DFT results

crystal  space group  case  experiment  method  remark  result
Nb3SeBr7  P3m1, No. 156  at 600 K  -  r²SCAN+rVV10  -  median phonon group velocity (heat-carrying modes, κ_max direction) 1.9 km/s; median relaxation time of heat-carrying phonons along the highest-κ direction 8.6 ps
CuAu-ordered Ga0.5Al0.5N  -  -  -  DFT-r2SCAN  signs depend on the cell's orientation  piezoelectric matrix element e15 (stress-charge form) -0.42 C/m2; piezoelectric matrix element e31 (stress-charge form) -0.46 C/m2
apatite-type Sr5V3O12Br  -  -  -  DFT-r2SCAN  -  centre of the most intense infrared absorption band 802 cm-1; intensity of the strongest IR band 6001 km/mol; total intensity of the IR-active modes 12683 km/mol; highest LO frequency of the IR-active modes 907 cm-1
GaNbO4  P2/c  -  -  DFT-r2SCAN  -  one-dimensional rms displacement of Ga atoms at 298 K 0.065 angstrom; one-dimensional rms displacement of Nb atoms at 298 K 0.059 angstrom; one-dimensional rms displacement of O atoms at 298 K 0.071 angstrom
zircon-type ZrSiO4  -  -  -  DFT-r2SCAN  -  root mean square displacement (RMSD) of oxygen atoms along a single axis at 0 K 5.3 pm; root mean square displacement (RMSD) of oxygen atoms along a single axis at 300 K 7.2 pm; root mean square displacement (RMSD) of silicon atoms along a single axis at 0 K 3.8 pm; root mean square displacement (RMSD) of silicon atoms along a single axis at 300 K 5.3 pm; root mean square displacement (RMSD) of zirconium atoms along a single axis at 0 K 3.0 pm; root mean square displacement (RMSD) of zirconium atoms along a single axis at 300 K 5.1 pm
aeschynite-type YCrWO6  -  -  -  r²SCAN+U  -  one-dimensional rms displacement of Y atoms at 298 K 0.062 angstrom; one-dimensional rms displacement of Cr atoms at 298 K 0.055 angstrom; one-dimensional rms displacement of W atoms at 298 K 0.050 angstrom; one-dimensional rms displacement of O atoms at 298 K 0.070 angstrom
Ta3AlC2 MAX phase  -  holes  -  HSE06 + spin-orbit coupling  -  Seebeck coefficient α for a doping density of 1e+18/cm³ at 600 K -17 uV/K; Seebeck coefficient α for a doping density of 1e+19/cm³ at 600 K -14 uV/K; Seebeck coefficient α for a doping density of 1e+20/cm³ at 600 K 16 uV/K; Seebeck coefficient α for a doping density of 1e+21/cm³ at 600 K 66 uV/K
YbCuBi  P6_3mc, No. 186  conduction-band electrons  -  r²SCAN + spin-orbit coupling  The undoped crystal's own electrons and holes change the coefficient by 10 μV/K or more up to 10²¹ per cm³ at 300 K, up to 10²¹ at 600 K and up to 10²¹ at 900 K, and the second set's often at heavier doping and lower temperature too. Those values hang on the overlap, and on giving electrons and holes the same relaxation time. r2SCAN can close a real gap. HSE06 gives these bands no gap  Seebeck coefficient α for a doping density of 1e+18/cm³ at 600 K -70 uV/K; Seebeck coefficient α for a doping density of 1e+19/cm³ at 600 K -70 uV/K; Seebeck coefficient α for a doping density of 1e+20/cm³ at 600 K -69 uV/K; Seebeck coefficient α for a doping density of 1e+21/cm³ at 600 K -60 uV/K
CuAlTeS  Cc, No. 9  conduction-band electrons  -  HSE06 + spin-orbit coupling  -  Seebeck coefficient α for a doping density of 1e+18/cm³ at 900 K -639 uV/K; Seebeck coefficient α for a doping density of 1e+19/cm³ at 900 K -442 uV/K; Seebeck coefficient α for a doping density of 1e+20/cm³ at 900 K -252 uV/K; Seebeck coefficient α for a doping density of 1e+21/cm³ at 900 K -104 uV/K
V5O12  C2, No. 5  at 300 K  -  r²SCAN+U  -  a-axis lattice thermal conductivity of a single 100 nm grain 1.0 W m-1 K-1; lattice thermal conductivity along the b axis within a single 100 nm grain 0.98 W m-1 K-1; lattice thermal conductivity along the c axis within a single 100 nm grain 1.6 W m-1 K-1
YAl3O6  C2/c, No. 15  conduction-band electrons  -  r²SCAN + spin-orbit coupling  -  Seebeck coefficient α for a doping density of 1e+18/cm³ at 600 K -499 uV/K; Seebeck coefficient α for a doping density of 1e+19/cm³ at 600 K -304 uV/K; Seebeck coefficient α for a doping density of 1e+20/cm³ at 600 K -129 uV/K; Seebeck coefficient α for a doping density of 1e+21/cm³ at 600 K -29 uV/K
ordered Mg0.5Hg0.5SiAs2  I-4, No. 82  -  -  r²SCAN + spin-orbit coupling  The undoped crystal's own electrons and holes change the coefficient by 10 μV/K or more up to 10¹⁸ per cm³ at 900 K, and the second set's often at heavier doping and lower temperature too. Those values hang on the gap, and on giving electrons and holes the same relaxation time. r2SCAN usually makes a gap too narrow. HSE06 gives these bands a gap of 1.46 eV  a-axis Seebeck coefficient αa (undoped, T = 600 K) -689 uV/K; a-axis Seebeck coefficient αa (undoped, T = 900 K) -490 uV/K; thermoelectric power of the undoped crystal parallel to the c axis at 600 K -401 uV/K; thermoelectric power of the undoped crystal parallel to the c axis at 900 K -294 uV/K
Mg(IO3)2  P21  -  -  DFT-r2SCAN  without LO-TO splitting  ω_max(Γ) 853 cm-1
Cs4SiTe4  P-43n, No. 218  -  -  r²SCAN+rVV10  -  Cs-projected mean phonon frequency 52 cm-1; Si-projected mean phonon frequency 315 cm-1; Te-projected mean phonon frequency 80 cm-1
LaSnF7  P2_1/c, No. 14  at 300 K  -  DFT-r2SCAN  -  a-axis lattice thermal conductivity of a single 100 nm grain 1.3 W m-1 K-1; lattice thermal conductivity along the b axis within a single 100 nm grain 1.5 W m-1 K-1; lattice thermal conductivity along the c axis within a single 100 nm grain 1.5 W m-1 K-1
CrTi2S6  C2/m, No. 12  -  -  r²SCAN+rVV10  -  vib. free energy (50 K) 44 meV/atom; vib. free energy (100 K) 42 meV/atom; vib. free energy (200 K) 30 meV/atom; vib. free energy (298 K) 8 meV/atom; vib. free energy (600 K) -99 meV/atom; vib. free energy (1000 K) -299 meV/atom
Ca3Ir(CN)3  P6_3/m, No. 176  -  -  DFT-r2SCAN  without LO-TO splitting  ω_max(Γ) 1814 cm-1
MgNiSiO4  Pnma, No. 62  -  -  r²SCAN+U  without LO-TO splitting  ω_max(Γ) 981 cm-1
hexagonal gallium(II) telluride  -  -  GaTe (monoclinic, C2/m): Debye temperature 158 K  r²SCAN+rVV10  -  phonon cutoff frequency 288 cm-1; mean phonon frequency 135 cm-1; equivalent Debye temperature for the first phonon frequency moment 259 K; widest gap in the phonon density of states 75 cm-1; ZPE 25.1 meV/atom; isochoric specific heat capacity (298 K) 0.242 kJ/(kg K)
GaSb (gallium(III) antimonide)  P4_2/mnm, No. 136  -  GaSb (F-43m): electronic permittivity 14.44 (300 K, reflectance and oscillator fit), refractive index 3.843 (at 10600 nm)  DFT-HSE06  -  high-frequency relative permittivity 12.3; n 3.51; double refraction 0.153; sub-bandgap reflectance 0.310; clamped-ion polarisability 11.3 Å³ per formula unit
NaBa3TaO6  R-3c, No. 167  at 600 K  -  DFT-r2SCAN  -  lattice thermal conductivity 1.9 W m-1 K-1; lattice thermal conductivity without isotope scattering 1.9 W m-1 K-1; phonon thermal conductivity for a grain size of 100 nm 1.6 W m-1 K-1; lattice contribution to the thermal diffusivity 0.80 mm²/s; constant-volume volumetric heat capacity ρc_v 2.39 MJ/(m³ K); heat-capacity-weighted anharmonic linewidth-to-frequency ratio in percent 6.3
Mg2In2S5  P-3m1, No. 164  -  -  r²SCAN+rVV10 and r²SCAN  -  centre of the most intense infrared absorption band 248 cm-1; intensity of the strongest IR band 1824 km/mol; total intensity of the IR-active modes 3484 km/mol; highest LO frequency of the IR-active modes 414 cm-1
MgScON  P4/mmm, No. 123  -  -  DFT-r2SCAN  -  highest LO frequency of the IR-active modes 714 cm-1
SrNb8O14  Pbam, No. 55  -  -  r²SCAN + spin-orbit coupling  The undoped crystal's own electrons and holes change the coefficient by 10 μV/K or more up to 10¹⁸ per cm³ at 300 K, up to 10²⁰ at 600 K and up to 10²¹ at 900 K, and the second set's often at heavier doping and lower temperature too. Those values, of which some even have their sign reversed, hang on the gap, and on giving electrons and holes the same relaxation time. r2SCAN usually makes a gap too narrow. HSE06 gives these bands a gap of 0.92 eV  thermoelectric power of the undoped crystal parallel to the c axis at 300 K -603 uV/K; thermoelectric power of the undoped crystal parallel to the c axis at 600 K -384 uV/K; thermoelectric power of the undoped crystal parallel to the c axis at 900 K -294 uV/K
BaZnSi3O8  P-1  -  -  DFT-r2SCAN  -  avg. on-site spring constant k of Ba 91 N/m; avg. on-site spring constant k of Zn 196 N/m; avg. on-site spring constant k of Si 763 N/m; avg. on-site spring constant k of O 346 N/m
AgCrTeO6  Cc, No. 9  at 300 K  -  DFT-r2SCAN  -  cutoff frequency for 50% of the phonon heat transport 62 cm-1; cutoff frequency for 90% of the phonon heat transport 158 cm-1
MnPdAsO6  C2/c  at 600 K  -  r²SCAN+U  -  median vg (heat carriers, lowest-κ direction) 1.8 km/s; median lifetime of heat-carrying phonons along the direction of lowest thermal conductivity 4.0 ps
CaBiO3  R3  -  -  DFT-r2SCAN  -  avg. on-site spring constant k of Ca 128 N/m; avg. on-site spring constant k of Bi 299 N/m; avg. on-site spring constant k of O 128 N/m
La3TaO7  P-1, No. 2  at 300 K  -  DFT-r2SCAN  -  lattice thermal conductivity 3.6 W m-1 K-1; lattice thermal conductivity without isotope scattering 3.6 W m-1 K-1; phonon thermal conductivity for a grain size of 100 nm 2.7 W m-1 K-1; lattice contribution to the thermal diffusivity 1.6 mm²/s; constant-volume volumetric heat capacity ρc_v 2.23 MJ/(m³ K); heat-capacity-weighted anharmonic linewidth-to-frequency ratio in percent 3.1
Mg3Cu2Zn2P4  P-3m1, No. 164  conduction-band electrons  -  HSE06 + spin-orbit coupling  -  Seebeck coefficient α for a doping density of 1e+18/cm³ at 600 K -12 uV/K; Seebeck coefficient α for a doping density of 1e+19/cm³ at 600 K -74 uV/K; Seebeck coefficient α for a doping density of 1e+20/cm³ at 600 K -171 uV/K; Seebeck coefficient α for a doping density of 1e+21/cm³ at 600 K -49 uV/K
ordered Mg0.5Cd0.5Se  Pmc2_1, No. 26  -  -  r²SCAN+rVV10  -  one-dimensional rms displacement of Mg atoms at 298 K 0.138 angstrom; one-dimensional rms displacement of Cd atoms at 298 K 0.148 angstrom; one-dimensional rms displacement of Se atoms at 298 K 0.130 angstrom
Ca3ZnGe5O14  P321, No. 150  -  -  DFT-r2SCAN  signs depend on the cell's orientation  linear electrooptic coefficient r11 (electronic only) 0.55 pm/V; linear electrooptic coefficient r41 (electronic only) 0.00 pm/V